Bi2F4O2Zn [P2_1/c, no. 14]
functional: DFT-HSE06
computed least direct gap: 4.26 eV
density: 8.03 g/cm³
energy above competing phases: 23 meV/atom